{"compound": "YZn3Si", "space_group": "I4mm", "method": "r²SCAN", "ρλ along the worst axis [×10⁻¹⁶ Ω m²]": 41.1}
{"compound": "SrSnSi", "space_group": "C2/m", "method": "r²SCAN", "average Bader volume of Sr [Å3]": 21.1, "average Bader volume of Sn [Å3]": 37.2, "average Bader volume of Si [Å3]": 28.5}
{"compound": "Mg2OsH4", "space_group": "Cmcm", "method": "r²SCAN", "⟨q_Bader⟩(Mg) [e]": 1.65, "⟨q_Bader⟩(Os) [e]": -1.18, "⟨q_Bader⟩(H) [e]": -0.53}
{"compound": "NaSrP", "space_group": "P-62m", "method": "r2SCAN+rVV10", "bulk modulus under hydrostatic loading [GPa]": 42.2}
{"compound": "TaNiIrGa", "space_group": "I-4m2", "method": "r²SCAN", "μ_Ta [μB]": 0.13, "μ_Ni [μB]": 0.65, "μ_Ir [μB]": 0.16, "μ_Ga [μB]": 0.03}
{"compound": "Y12Fe6Ge", "space_group": "Im-3", "method": "r²SCAN", "electronic density of states at the Fermi level N(EF) [per eV per atom]": 0.88}
{"compound": "Mg8Ga2Al", "space_group": "Immm", "method": "r²SCAN", "zz component of the Ga electric-field-gradient tensor in its principal axis system [×10²¹ V/m²]": -2.92, "η of the EFG at Ga": 0.80, "Ga NQCC (absolute value) [MHz]": 12.1, "highest-frequency Ga NQR line [MHz]": 6.64, "zz component of the Al electric-field-gradient tensor in its principal axis system [×10²¹ V/m²]": 0.43, "η of the EFG at Al": 0.81}
{"compound": "BaInAmO4", "space_group": "P21/c", "method": "r²SCAN", "volume [Å3/atom]": 15.8}
{"compound": "Cs2KLaBr6", "space_group": "P21/c", "method": "r2SCAN+rVV10", "⟨q_Bader⟩(Cs) [e]": 0.86, "⟨q_Bader⟩(K) [e]": 0.84, "⟨q_Bader⟩(La) [e]": 2.01, "⟨q_Bader⟩(Br) [e]": -0.76}
{"compound": "C6H7BrN2O3Pb", "space_group": "P21/c", "method": "r2SCAN+rVV10", "electron effective mass me* along the b direction [m0]": 5.4, "electron effective mass along a [m0]": 41}
{"compound": "LaMoO4", "space_group": "I41/a", "method": "HSE06", "theoretical direct band gap [eV]": 1.78}
{"compound": "Sr6AgIn5", "space_group": "Cmmm", "method": "r²SCAN", "ħω_p (intraband, unscreened) [eV]": 4.11, "minimum Drude plasma frequency over polarization directions [eV]": 3.99, "position of the lowest plasmon resonance [eV]": 9.99, "Q_LSP (−ε′/ε″) at 633 nm": 0.56, "total solar absorptance of an opaque surface [%]": 35, "daylight transmission at 10 nm thickness [%]": 37}
{"compound": "Ba3AsS", "space_group": "P21/m", "method": "r2SCAN+rVV10", "elastic modulus c44 [GPa]": 6.6, "elastic modulus c55 [GPa]": 15.1, "elastic modulus c66 [GPa]": 27.3, "elastic modulus c15 [GPa]": 1.1, "elastic modulus c25 [GPa]": -0.1, "elastic modulus c35 [GPa]": 1.3}
{"compound": "CaYPt2", "space_group": "Amm2", "method": "r²SCAN", "interband imaginary permittivity ε″ at 3 eV": 14, "interband imaginary permittivity ε″ at 5 eV": 6.5}
{"compound": "Sr5OS4", "space_group": "I4", "method": "r2SCAN with spin–orbit coupling", "electronic band gap at the r2SCAN+SOC level [eV]": 3.03}
{"compound": "BaCaPdAl", "space_group": "R3m", "method": "r2SCAN+rVV10", "interband imaginary permittivity ε″ at 0.5 eV": 68, "interband imaginary permittivity ε″ at 0.75 eV": 40, "interband imaginary permittivity ε″ at 1 eV": 25, "interband imaginary permittivity ε″ at 1.25 eV": 24, "interband imaginary permittivity ε″ at 1.5 eV": 17, "interband imaginary permittivity ε″ at 2 eV": 6.6}
{"compound": "YNi2Zn9", "space_group": "I41/amd", "method": "r²SCAN", "volume [Å3/atom]": 14.4}
{"compound": "FePd9Te2", "space_group": "P4/mmm", "method": "r²SCAN", "volume [Å3/atom]": 16.0}
{"compound": "Ba6Sr5Ca", "space_group": "Immm", "method": "r²SCAN", "normalized volume derivative of the magnetic moment, (V/M)(dM/dV)": -0.10, "bulk modulus under hydrostatic loading [GPa]": 10.6}
{"compound": "CsRb2U2O7", "space_group": "Cmcm", "method": "r2SCAN+U", "nearest-neighbour U–O distance [Å]": 1.92, "nearest-neighbour Rb–O distance [Å]": 2.86, "nearest-neighbour Cs–O distance [Å]": 3.09}
{"compound": "Bi2ZrF11", "space_group": "Ibam", "method": "r²SCAN", "density [g/cm³]": 5.43}
{"compound": "Pb5Ge3O11", "space_group": "P-6", "method": "r²SCAN", "electron mass m* in the basal (ab) plane [m0]": 4.3}
{"compound": "YAgInSn", "space_group": "Pmmm", "method": "r²SCAN", "reflectivity for light of wavelength 450 nm [%]": 62, "reflectivity for light of wavelength 550 nm [%]": 66, "reflectivity for light of wavelength 633 nm [%]": 67, "reflectivity for light of wavelength 650 nm [%]": 67}
{"compound": "CaPd2SbH", "space_group": "Cmcm", "method": "r²SCAN", "zz component of the H electric-field-gradient tensor in its principal axis system [×10²¹ V/m²]": 0.99, "η of the EFG at H": 0.01, "H NQCC (absolute value) [MHz]": 0.069, "highest-frequency H NQR line [MHz]": 0.052}
{"compound": "Mg2Rh12As7", "space_group": "P-6", "method": "r²SCAN", "4d-projected local density of states at the Fermi level per eV per rhodium atom": 0.62, "4s-projected local density of states at the Fermi level per eV per arsenic atom": 0.048, "4p-projected local density of states at the Fermi level per eV per arsenic atom": 0.21}
{"compound": "CaYS2", "space_group": "P4/mmm", "method": "r²SCAN", "electronic density of states at the Fermi level N(EF) [per eV per atom]": 0.28}
{"compound": "Cs4SrU3O12", "space_group": "Im-3m", "method": "r²SCAN", "electron density-of-states effective mass [m0]": 29, "NC (300 K) [cm^-3]": 4e+21, "gap to the next-higher conduction band [eV]": 0.00, "effective mass of holes [m0]": 2.3, "DOS effective mass m*_DOS (holes) [m0]": 4.1, "effective valence band density of states (300 K) [cm^-3]": 2.1e+20}
{"compound": "FrFe2S3", "space_group": "Cmcm", "method": "r²SCAN", "mean-field ordering temperature [K]": 1890, "paramagnetic Curie temperature θp [K]": -1490, "magnon bandwidth [meV]": 283, "fastest spin-wave speed [km/s]": 94}
{"compound": "AgFeBrCl3", "space_group": "P1", "method": "r2SCAN+U+rVV10", "effective mass of electrons at an angle of 16° to [011] [m0]": 5.7, "effective mass of electrons at an angle of 6° to [01−1] [m0]": 9.0}
{"compound": "Cr7TiO12", "space_group": "P1", "method": "r2SCAN+U", "hole effective mass along [110] [m0]": 3.4}
{"compound": "Nb3Ru", "space_group": "Pm-3n", "method": "r²SCAN", "elastic modulus c11 [GPa]": 394, "elastic modulus c12 [GPa]": 131, "elastic modulus c44 [GPa]": 55.2}
{"compound": "Na4P2Se6", "space_group": "Cmce", "method": "r2SCAN+rVV10", "CBM effective mass [m0]": 0.45}